Calculated properties

Task: estimate the DFT-r2SCAN result for monoclinic N₃S₂SeY₆ (C2/m, No. 12).
Answer: unscreened plasma energy of free electrons 4.03 eV, least unscreened plasma energy over polarisations 3.35 eV, lowest plasmon 2.26 eV, width of clear window above plasmon 0.00 eV, plasmonic quality −ε1/ε2 at 633 nm 0.43 and sunlight absorbed by an opaque piece 56 %

Q: What does DFT-r2SCAN give for ScNi2Si2 (P4/nmm)?
A: The unscreened plasma energy of free electrons is 5.03 eV, the least unscreened plasma energy over polarisations is 4.47 eV, the lowest plasmon is 18.35 eV, the sunlight absorbed by an opaque piece is 43 %, the daylight through a 10 nm film is 34 % and the width of hyperbolic range is 0.00 eV.

Q: What does DFT-r2SCAN give for cubic Ba₂InO₆Te (Fm-3m, No. 225)?
A: The unscreened plasma energy of free electrons is 3.18 eV, the lowest plasmon is 1.25 eV, the interband onset is 1.33 eV, the width of clear window above plasmon is 0.08 eV, the sunlight absorbed by an opaque piece is 71 % and the daylight through a 10 nm film is 88 %.

Q: What does DFT-r2SCAN give for orthorhombic In₂KMg₃ (Immm, No. 71)?
A: The unscreened plasma energy of free electrons is 4.11 eV, the least unscreened plasma energy over polarisations is 2.95 eV, the lowest plasmon is 10.15 eV, the sunlight absorbed by an opaque piece is 38 %, the daylight through a 10 nm film is 17 % and the width of hyperbolic range is 0.07 eV.

Task: estimate the DFT-r2SCAN result for monoclinic AuBiPd₄ (C2/m, No. 12).
Answer: unscreened plasma energy of free electrons 4.91 eV, least unscreened plasma energy over polarisations 4.15 eV, plasmonic quality −ε1/ε2 at 633 nm 0.35, sunlight absorbed by an opaque piece 36 %, daylight through a 10 nm film 24 % and width of hyperbolic range 0.00 eV

Q: What does DFT-r2SCAN give for tetragonal NbNi₂V (P4/mmm, No. 123)?
A: The unscreened plasma energy of free electrons is 5.89 eV, the lowest plasmon is 15.72 eV, the plasmonic quality −ε1/ε2 at 633 nm is 0.38, the sunlight absorbed by an opaque piece is 34 %, the daylight through a 10 nm film is 22 % and the width of hyperbolic range is 0.00 eV.

Task: estimate the DFT-r2SCAN result for monoclinic Ag₂BiCa₈ (C2/m, No. 12).
Answer: unscreened plasma energy of free electrons 2.46 eV, least unscreened plasma energy over polarisations 2.18 eV, lowest plasmon 9.95 eV, plasmonic quality −ε1/ε2 at 633 nm 0.83, sunlight absorbed by an opaque piece 39 % and daylight through a 10 nm film 49 %

Q: What does DFT-r2SCAN give for TbP (Fm-3m)?
A: The unscreened plasma energy of free electrons is 2.01 eV, the lowest plasmon is 11.31 eV, the sunlight absorbed by an opaque piece is 63 %, the daylight through a 10 nm film is 43 % and the mean interband ε2 from 800 to 2500 nm is 8.4.